Calculated properties

| Crystal | Theory | Remark | Result |
|---|---|---|---|
| lone cobalt adatom on a pseudomorphic Cu monolayer film on Rh(111) | transition-state theory on RPBE with PBEsol's prefactor | not checked against measurements; the added element's arrangement is assumed; only a scale, as the barrier is under 3 kT | rate constant k_hop(25 °C) per path, easiest direction 1.9e+11 s⁻¹; rate constant k_hop(100 °C) per path, easiest direction 3.2e+11 s⁻¹; rate constant k_hop(250 °C) per path, easiest direction 6e+11 s⁻¹; rate constant k_hop(400 °C) per path, easiest direction 8.5e+11 s⁻¹ |
| a single S adatom on Mo(211) | transition-state theory on r²SCAN+rVV10 | this method missed its lab check on barriers; the slab's magnetism may be an artefact; the prefactor is assumed, and may be tenfold off | rate constant k_hop(25 °C) per path, easiest direction 2.3e+07 s⁻¹; rate constant k_hop(100 °C) per path, easiest direction 3.6e+08 s⁻¹; rate constant k_hop(250 °C) per path, easiest direction 8.8e+09 s⁻¹; rate constant k_hop(400 °C) per path, easiest direction 5.5e+10 s⁻¹ |
| a single Zr adatom on Cu(100) | transition-state theory on PBEsol with r²SCAN+rVV10's prefactor | the same calculation in r2SCAN+rVV10 missed its lab check on barriers | rate constant k_hop(25 °C) per path, easiest direction 17000 s⁻¹; rate constant k_hop(100 °C) per path, easiest direction 750000 s⁻¹; rate constant k_hop(250 °C) per path, easiest direction 5.8e+07 s⁻¹; rate constant k_hop(400 °C) per path, easiest direction 6.5e+08 s⁻¹ |
| individual tantalum atom adsorbed on the (0001) surface of titanium under an equibiaxial compressive strain of 1.5% | transition-state theory on PBEsol | not checked against measurements; the program warned about an electronic state; functionals disagree on its spin; only a scale, as the barrier is under 3 kT | rate constant k_hop(25 °C) per path, easiest direction 1.2e+11 s⁻¹; rate constant k_hop(100 °C) per path, easiest direction 1.9e+11 s⁻¹; rate constant k_hop(250 °C) per path, easiest direction 3.4e+11 s⁻¹; rate constant k_hop(400 °C) per path, easiest direction 4.7e+11 s⁻¹ |
| Mo adatom on monolayer WSe2, biaxial tensile strain ε = 1.5%, single-adatom limit | transition-state theory on r²SCAN+rVV10 | this method missed its lab check on barriers | rate constant k_hop(25 °C) per path, easiest direction 7.5e+10 s⁻¹ |
| individual In atom on the (100) surface of Al | transition-state theory on RPBE with r²SCAN+rVV10's prefactor | the same calculation in r2SCAN+rVV10 missed its lab check on barriers | rate constant k_hop(25 °C) per path, easiest direction 2.1e+08 s⁻¹; rate constant k_hop(100 °C) per path, easiest direction 1.3e+09 s⁻¹; rate constant k_hop(250 °C) per path, easiest direction 1e+10 s⁻¹; rate constant k_hop(400 °C) per path, easiest direction 3.3e+10 s⁻¹ |
| single nickel adatom on a bare RuO2(110) surface | transition-state theory on RPBE with rev-vdW-DF2's prefactor | the same calculation in r2SCAN+rVV10 missed its lab check on barriers; the slab's magnetism may be an artefact | rate constant k_hop(25 °C) per path, easiest direction 2.3e+06 s⁻¹; rate constant k_hop(100 °C) per path, easiest direction 4.2e+07 s⁻¹; rate constant k_hop(250 °C) per path, easiest direction 1.2e+09 s⁻¹; rate constant k_hop(400 °C) per path, easiest direction 7.3e+09 s⁻¹ |
| individual molybdenum atom adsorbed on the (111) surface of platinum under an equibiaxial compressive strain of 1.5% | transition-state theory on r²SCAN+rVV10 | not checked against measurements; the program warned about an electronic state | rate constant k_hop(25 °C) per path, easiest direction 3.7e+09 s⁻¹; rate constant k_hop(100 °C) per path, easiest direction 1.8e+10 s⁻¹; rate constant k_hop(250 °C) per path, easiest direction 1.1e+11 s⁻¹; rate constant k_hop(400 °C) per path, easiest direction 2.8e+11 s⁻¹ |
| isolated Au atom on a graphene sheet under 1.5% in-plane biaxial tensile strain | transition-state theory on rev-vdW-DF2 with r²SCAN+rVV10's prefactor | the same calculation in r2SCAN+rVV10 missed its lab check on barriers; only a scale, as the barrier is under 3 kT | rate constant k_hop(25 °C) per path, easiest direction 1.5e+11 s⁻¹; rate constant k_hop(100 °C) per path, easiest direction 2e+11 s⁻¹; rate constant k_hop(250 °C) per path, easiest direction 2.8e+11 s⁻¹; rate constant k_hop(400 °C) per path, easiest direction 3.3e+11 s⁻¹ |
| O adatom on bare WC(0001), W-terminated | transition-state theory on rev-vdW-DF2 with r²SCAN+rVV10's prefactor | the same calculation in r2SCAN+rVV10 missed its lab check on barriers | rate constant k_hop(25 °C) per path, easiest direction 0.00011 s⁻¹; rate constant k_hop(100 °C) per path, easiest direction 0.29 s⁻¹; rate constant k_hop(250 °C) per path, easiest direction 2300 s⁻¹; rate constant k_hop(400 °C) per path, easiest direction 340000 s⁻¹ |
| one zinc atom adsorbed on a 1T-phase SnS2 monolayer | transition-state theory on rev-vdW-DF2 with r²SCAN+rVV10's prefactor | the same calculation in r2SCAN+rVV10 missed its lab check on barriers | rate constant k_hop(25 °C) per path, easiest direction 0.042 s⁻¹; rate constant k_hop(100 °C) per path, easiest direction 29 s⁻¹; rate constant k_hop(250 °C) per path, easiest direction 51000 s⁻¹; rate constant k_hop(400 °C) per path, easiest direction 3.2e+06 s⁻¹ |
| single Au_ad on Si(111) with all top-layer Si atoms singly Cl-terminated | transition-state theory on r²SCAN+rVV10 | this method missed its lab check on barriers; the adatom is metastable, as it's lower once it enters or rearranges the surface; may depend on the cell and k-mesh | rate constant k_hop(25 °C) per path, easiest direction 8.1e+08 s⁻¹; rate constant k_hop(100 °C) per path, easiest direction 3.2e+09 s⁻¹; rate constant k_hop(250 °C) per path, easiest direction 1.6e+10 s⁻¹; rate constant k_hop(400 °C) per path, easiest direction 3.8e+10 s⁻¹ |
| lone Na atom adsorbed on H-covered Ge(100)-2×1 (two H per dimer, one on each Ge atom) | transition-state theory on r²SCAN+rVV10 | this method missed its lab check on barriers; it lies within the top layers, so is no ordinary adatom; may depend on the cell and k-mesh; only a scale, as the barrier is under 3 kT | rate constant k_hop(25 °C) per path, easiest direction 6.8e+11 s⁻¹; rate constant k_hop(100 °C) per path, easiest direction 8.7e+11 s⁻¹; rate constant k_hop(250 °C) per path, easiest direction 1.2e+12 s⁻¹; rate constant k_hop(400 °C) per path, easiest direction 1.4e+12 s⁻¹ |
| a single Ta adatom on monolayer h-BN under 3% of biaxial tension | transition-state theory on rev-vdW-DF2 | the same calculation in r2SCAN+rVV10 missed its lab check on barriers; the prefactor is assumed, and may be tenfold off | rate constant k_hop(25 °C) per path, easiest direction 5.2e+09 s⁻¹; rate constant k_hop(100 °C) per path, easiest direction 2.7e+10 s⁻¹; rate constant k_hop(250 °C) per path, easiest direction 1.9e+11 s⁻¹; rate constant k_hop(400 °C) per path, easiest direction 6.1e+11 s⁻¹ |